Calculated properties

* CoSi in P213, randomly placed interstitial N atoms, 12.0 per 100 lattice sites: DFT-PBEsol (remark: not fully relaxed) typical nearest-neighbour N–N separation 2.89 angstrom, typical nearest-neighbor distance from N to Co 1.87 angstrom, typical nearest-neighbor distance from N to Si 1.74 angstrom, typical nearest-neighbour Co–Co separation 2.62 angstrom, typical nearest-neighbor distance from Co to Si 2.26 angstrom, typical nearest-neighbour Si–Si separation 2.63 angstrom